* Au2ZnAl2 in Pmmn, (010) surface, 6.5 Å film: SOGGA (remark: doubtful) DOS within ~0.2 eV of EF 0.245 states/eV per atom
* MnAl in P4/mmm, no. 123: WC DOS within ~0.2 eV of EF 0.539 states/eV per atom, average band velocity magnitude at EF 4.681 10⁵ m/s, spin polarisation near the Fermi level -38.71 %, maximum spin magnetic moment on a single atom 2.251 μB [experimental value: MnAl (τ, P4/mmm): ordered moment = 1.94 μB (for Mn)]